rev-vdW-DF2 predicts that SiHI2 adsorbed on Co/Si-terminated CoSi(100) precovered with 1.9 ethylcyclopentadienyl groups per square nanometre (1.56 nm² surface supercell) (remark: this method missed its lab check on clean surfaces; the clean surface's cell may differ in width) has a change in adsorption energy from the clean surface (positive if weaker) of 0.37 eV. r2SCAN+rVV10 gives the reaction Hf(CF3COO)* + 3 Cl* → Hf vacancy + HfCl3(CF3COO)(g) at a top Hf atom (originally bonded to 4 O and 3 Cl) on chlorinated monoclinic HfO2(-111), with 9.2 Cl per nm² (1.31 nm² cell) (remark: not checked against measurements; includes the strain of a crowded layer; may include a rearrangement of the surface) a desorption energy of the etch product of 2.46 eV. r2SCAN on HSE06 geometries predicts that a carbon substitutional on boron next to a magnesium substitutional on boron (CB–MgB) in c-boron nitride (charge -1, spin 1/2, about C1 symmetry, nucleus: B with 4 N at 1.56 to 1.57 Å, 2.35 Å from the atom with the most spin) (remark: this charge is never the stable one) has a quadrupole coupling eQVzz/h of ¹¹B of -0.19 MHz and a net spin on the atom (in its Voronoi cell) of 0.018 electrons. harmonic transition-state theory on optB88-vdW//rev-vdW-DF2 gives the splitting of surface-bound AlCl3 into surface-bound AlCl2 and Cl on the Al/Ni-terminated (110) face of NiAl already carrying 22.4 adsorbed nickel atoms per square nanometer (0.94 nm² surface supercell) (remark: the same calculation in rev-vdW-DF2 missed its lab check on clean surfaces' barriers; the surface itself rearranges; the program warned about an electronic state; the layer rearranges into a higher form than its reference, and a lower one may exist; may be too fast, as any rise to the separated fragments isn't counted) a log10 of the forward rate constant in s⁻¹ (200 °C) of 9.3, a log10 of the forward rate constant in s⁻¹ (300 °C) of 9.9 and a log10 of the forward rate constant in s⁻¹ (400 °C) of 10.3. r2SCAN on HSE06 geometries predicts that vanadium (V, which isn't a vacancy) on Si's site next to interstitial H in 4H-SiC (space group P63mc) (4H polytype, charge -1, spin 1/2, on the hexagonal site of Si, about Cs symmetry, nucleus: C with 3 Si at 1.84 to 1.87 Å and 1 V at 2.00 Å, 2.0 Å from the atom with the most spin, mean of 2 alike) (remark: in a test radical the isotropic part was over 25% off the all-electron value) has an isotropic ¹³C hyperfine coupling a of -13.8 MHz and an axial ¹³C hyperfine coupling b (A∥ = a + 2b) of 1.13 MHz. HISS predicts that a boron substitutional on silicon next to a carbon substitutional on silicon (BSi–CSi) in beta-trisilicon tetranitride (spin state with total moment 1 μB for defect charge 0 and 0 μB for defect charge -1, metastable form of the defect at charge -1) (remark: the pair isn't bound at some charges; such values missed their lab check) has a relaxation energy (charge 0, from the geometry of charge -1) of 0.99 eV, a Huang Rhys factor (charge 0, from the geometry of charge -1) of 13, an effective phonon energy (charge 0, along the 0/-1 configuration coordinate) of 70 meV, a relaxation energy (charge -1, from the geometry of charge 0) of 1.04 eV, a Huang Rhys factor (charge -1, from the geometry of charge 0) of 12 and an effective phonon energy (charge -1, along the 0/-1 configuration coordinate) of 77 meV. r2SCAN+rVV10 predicts that a single Ti atom adsorbed at an A-type, square-microfaceted step of Au(111) (remark: the adatom is metastable, as it's lower once it enters or rearranges the surface) has an energy at the step's foot relative to the terrace of -1.059 eV. DFT-r2SCAN predicts that β-Ga2O3 (space group C2/m) doped with 6.3×10²⁰ cm⁻³ S substituting for 1.11% of the O (periodic array of neutral dopants, site beside 3 Ga (1 of them tetrahedral), at the undoped r2SCAN lattice) (remark: not checked against measurements) has a mean linear lattice strain if the cell were freed of 0.237 %, a lattice strain along a if the cell were freed of 0.050 %, a lattice strain along b if the cell were freed of 0.244 %, a lattice strain normal to a and b if the cell were freed of 0.417 %, a linear lattice strain per dopant density of 3.73 Å³ and a computed change in the band gap from the dopants' lattice strain alone of -0.057 eV. ωB97X-D3(BJ) predicts that the gas-phase protolysis MoH2(EtCp)2 + HCOOH → MoH(EtCp)2(HCOO) + H2 has a reaction entropy at 298 K and 1 bar of -63.4 J/(mol K) and a zero-point contribution to the reaction enthalpy of -17.2 kJ/mol. r2SCAN+rVV10 predicts that a nitrogen substitutional on sulfur (NS) in stibnite antimony(III) sulfide (4c Wyckoff site, 3 Sb neighbors, mean distance 2.75 Å) has a distance from the N atom to its nearest neighbour, S (charge +5) of 1.54 Å, a displacement of the N atom from the lattice site (charge +5) of 0.61 Å, a distance from the N atom to its nearest neighbour, S (charge +4) of 1.57 Å, a displacement of the N atom from the lattice site (charge +4) of 0.51 Å, a distance from the N atom to its nearest neighbour, Sb (charge -1) of 2.11 Å and a displacement of the N atom from the lattice site (charge -1) of 0.74 Å. DFT-r2SCAN gives monolayer GeTe in the SnS structure (polar displacement along the cell diagonal, own relaxed lattice) (remark: not checked against measurements; the gap closes, so it's sensitive to the k-mesh) an energy relative to the polar form of 33.73 meV per 4-atom cell. DFT-PBEsol predicts that a single Au atom adsorbed on Ti(0001) at a biaxial strain of −3% (remark: the program warned about an electronic state; the clean slab's structure differs between functionals) has a distance to the nearest Ti atom (at the easiest hop's saddle) of 2.58 Å, a height above the clean surface's outermost atom (at the easiest hop's saddle) of 1.59 Å and a magnitude of its Hirshfeld spin moment (at the easiest hop's saddle) of 0.00 μB. r2SCAN+rVV10 predicts that antipolar orthorhombic (Pbca) Hf0.5Zr0.5O2 with Ba on 6.25% of the cation sites and W on 6.25% of the cation sites (stress-free, one quasi-random Hf14Zr14Ba2W2O64 cell) (remark: not checked against measurements) has an energy relative to the polar Pca21 phase of -11.8 meV per formula unit. RPBE//rev-vdW-DF2 predicts that the reaction Pt(acac)2(g) + 8 O2(g) → Pt(s) + 10 CO2(g) + 7 H2(g) (acac: acetylacetonate) (remark: this method missed its lab check, putting depositions too far uphill) has an electronic reaction energy of -31.35 eV, a reaction free energy with each gas at 1 bar (200 °C) of -37.05 eV, a reaction free energy with each gas at 1 bar (300 °C) of -37.99 eV and a reaction free energy with each gas at 1 bar (400 °C) of -38.96 eV. PBEsol on rescaled r2SCAN geometries predicts that P trapped at a vacancy of Zr in ZrSi2 (space group Cmcm) (remark: not checked against measurements) has a log10 of the vacancies per host atom needed to trap half of the P (100 °C) of -35.1, a log10 of the vacancies per host atom needed to trap half of the P (400 °C) of -19.5 and a log10 of the vacancies per host atom needed to trap half of the P (800 °C) of -12.3. DFT-r2SCAN gives a Si dangling bond back-bonded to three O atoms near the interface of SiO2 on Si0.75Ge0.25(110) strained to Si (4.3 Å into the amorphous SiO2 from interface 2, total charge 0, reaction: Si-H + HF → Si-F + H2) (remark: one path at one site in one model; the products have a lower arrangement; not checked against measurements) a reverse barrier of 2.45 eV and a reaction energy (final less initial state) of -0.88 eV. rev-vdW-DF2 predicts that H adatom on the Si-terminated (011) facet of IrSi, with lattice parameters b < a < c and 10.2 H atoms per nm² preadsorbed (1.57 nm² surface supercell) has a net Bader charge on the adsorbate of -0.08 e, a work function change on adsorption of -0.02 eV and a highest harmonic wavenumber of the adsorbate of 2094 cm-1. HSE06//r2SCAN+rVV10 predicts that the reaction HF(g) → HF(surface, split or whole) on GaN(10-10) carrying 1.0 × 10¹⁴ HF cm⁻² on a termination of one OH per top Ga and one H per top N (surface unit cell of 0.99 nm²) (remark: not checked against measurements; a rebuilt layer, which a real surface needn't reach) has a mean reaction energy (from zero up to this coverage) of -0.98 eV. r2SCAN+rVV10 predicts that tetragonal (P42/nmc) HfO2 with La on 6.25% of the cation sites and V on 6.25% of the cation sites (stress-free, one quasi-random Hf28La2V2O64 cell) (remark: the tetragonal cell is distorted, and is tetragonal only on average) has a mean Bader charge of La of 2.16 e, a mean Bader charge of Hf of 2.73 e, a mean Bader charge of V of 2.32 e and a mean Bader charge of O of -1.34 e. DFT-PBEsol predicts that polar orthorhombic Hf0.5Zr0.5O2 (space group Pca2_1) with 3.12% of the cations replaced by Y and 1.56% of the anions replaced by F (stress-free, single Zr16Hf15YO63F special quasirandom structure, collective polarization reversal through the nonpolar tetragonal intermediate) (remark: the same calculation in r2SCAN+rVV10 missed its lab check; real films switch at far lower fields) has an intrinsic coercive field from the path's steepest slope (forward) of 12.9 MV/cm and an intrinsic coercive field from the path's steepest slope (backward) of 13.3 MV/cm. DFT-HSE06 predicts that Fe on Ge's site in diamond-cubic Ge (space group Fd-3m) (at the measured lattice, charge -2, spin 2, about D2d symmetry, nucleus: Fe with 4 Ge at 2.40 Å, part of the defect and with the most spin) (remark: transition-metal guests' couplings missed their lab check; the orbital term is left out, and may be large) has a principal ⁵⁷Fe hyperfine value (smallest in size) of -1.70 MHz, a principal ⁵⁷Fe hyperfine value (middle in size) of -1.70 MHz, a principal ⁵⁷Fe hyperfine value (largest in size) of -15.8 MHz and a core-polarization part of the isotropic ⁵⁷Fe hyperfine coupling of -27.4 MHz. HISS predicts that O vacancy near the amorphous HfO2/amorphous Al2O3 interface (0.9 Å deep in a-Al2O3, measured from interface 1) (remark: one site in one model; a metastable level in HSE06; the same calculation in HSE06 missed its lab check) has a transition level above valence band of amorphous HfO2 (+1/0) of 4.04 eV. DFT-r2SCAN gives cleavage fracture on (10-10) planes in rhombohedral lithium metaniobate (LiNbO3) (space group R3c) (LiNbO3-type structure, a corrugated cut whose sides interlock by 0.24 Å, with O outermost on one side and Li and O on the other) a traction (at a rigid opening of 0.15 Å) of 20.1 GPa, a traction (at a rigid opening of 0.3 Å) of 30.9 GPa, a traction (at a rigid opening of 0.45 Å) of 35.8 GPa, a traction (at a rigid opening of 0.55 Å) of 36.4 GPa, a traction (at a rigid opening of 0.6 Å) of 36.3 GPa and a traction (at a rigid opening of 0.8 Å) of 33.6 GPa. DFT-HSE06 gives a chromium substitutional on tin (CrSn) in rutile tin(IV) oxide (total magnetic moment 2 μB for q = 0 and 3 μB for q = -1) (remark: such barriers missed their lab check, and real ones can be far lower) a classical capture barrier from the configuration-coordinate curves (electron capture at charge 0) of 0.03 eV, a Marcus capture barrier (electron capture at charge 0) of 0.04 eV, a classical capture barrier from the configuration-coordinate curves (hole capture at charge -1) of 0.21 eV and a Marcus capture barrier (hole capture at charge -1) of 0.19 eV. DFT-r2SCAN gives a Zn atom (bonded to 4 O; 3.82 Å from the defect) at an O vacancy with one H 2.4 Å away (charge -1; as H on metal; the missing O was bonded to 1 In, 1 Ga and 2 Zn; the metals nearest to the vacant site are Zn at 1.5 Å, Zn at 1.6 Å, In at 2.0 Å, Ga at 3.0 Å and Ga at 3.6 Å) in amorphous In-Ga-Zn-O (In:Ga:Zn = 1:1:2) (remark: not checked against measurements; a learned potential made the glass; it may ionize in a larger cell; metals trap two of the electrons, and in HSE06 such forms are almost never as stable as charge +1; includes a lasting rearrangement of the glass; without the cell's charged background, about 0.2 eV higher per unit of positive charge; with the core hole its sign may differ) an initial-state Zn 1s binding-energy shift (relative to its element's mean in the defect-free film) of 0.10 eV and an initial-state Zn 1s binding-energy shift (relative to the same atom without the defect) of -0.69 eV. rev-vdW-DF2//r2SCAN+rVV10 gives the removal of one surface atom as NbF5(g) on NbN(100), starting from the clean surface, with 7.7 N per nm² each exchanged for 3 F (surface unit cell of 0.78 nm²) (remark: not checked against measurements; a rebuilt layer, which a real surface needn't reach; an upper bound; r2SCAN+rVV10's magnetism here may be an artefact; the slab may be too thin) a removal energy (at the easiest site found, with any ligands taken from the surface) of 4.99 eV. HISS gives an O vacancy with 2 N in place of 2 O beside it near the interface of Al2O3 on Al0.25Ga0.75N(0001) (interface 1, Al0.25Ga0.75N (0001) (Ga face)/amorphous Al2O3, d = 0.8 Å into the Al2O3) (remark: one site in one model; a metastable level in HSE06; the same calculation in HSE06 missed its lab check) a transition level above valence band of Al0.25Ga0.75N (+3/+2) of 1.33 eV, a transition level above valence band of Al0.25Ga0.75N (0/-1) of 3.94 eV and a transition level above valence band of Al0.25Ga0.75N (-1/-2) of 4.02 eV. B2GP-PLYP-D3(BJ)//ωB97X-D3(BJ) gives the gas-phase ion-pair formation e⁻ + IrCp(vtms)(CO) → Ir(vtms)(CO)⁺ (rearranged) + Cp⁻ + e⁻ (vtms: vinyltrimethylsilane) (remark: not checked against measurements) a thermochemical threshold energy at 0 K of 9.11 eV. RPBE//r2SCAN+rVV10 gives the ligand transfer F* + Ga(NMe2)3 → NMe2* + GaF(NMe2)2, which hands NMe2 to a top Si atom (originally bonded to 3 O and 1 F) on amorphous SiO2 with 4.1 F/nm² (surface unit cell of 1.45 nm²) (remark: not checked against measurements; one patch of a glass that a learned potential made; the surface is metastable, as it has a lower form) an adsorption energy before reaction (negative if bound) of 0.59 eV. DD-PBE0 on HSE06 geometries predicts that a zirconium substitutional on aluminum next to a nitrogen-site vacancy (ZrAl–VN) in aluminium nitride (AlN) (charge 0, spin 1, about Cs symmetry, nucleus: N with 4 Al at 1.88 to 1.92 Å, 3.64 Å from the atom with the most spin, mean of 2 alike) has an isotropic ¹⁴N hyperfine coupling a of 8.22 MHz, an axial ¹⁴N hyperfine coupling b (A∥ = a + 2b) of 1.10 MHz, a quadrupole coupling eQVzz/h of ¹⁴N of 0.17 MHz and a net spin on the atom (in its Voronoi cell) of 0.047 electrons. DD-r2SCAN gives an yttrium substitutional on aluminum next to an oxygen-site vacancy (YAl–VO) in α-aluminium oxide (total magnetic moment 0 μB for q = 0 and 1 μB for q = -1) a mass-weighted displacement ΔQ between the charge states (0/-1) of 1.89 amu^½ Å and a largest displacement of an atom between the charge states (0/-1) of 0.17 Å. LAK on r2SCAN geometries predicts that an O atom (bonded to 4 Zn; 3.09 Å from the defect) at interstitial H (charge -1; as a hydroxyl; nearest metals Zn at 2.4 Å, Zn at 2.6 Å, Zn at 2.7 Å, Zn at 2.9 Å and Zn at 3.0 Å) in amorphous In-Zn oxide (In:Zn = 1:5) (remark: such values missed their lab check; a learned potential made the glass; it may ionize in a larger cell; metals trap two of the electrons, and in HSE06 such forms are almost never as stable as charge +1) has a quadrupole coupling C_Q of ¹⁷O of -2.10 MHz.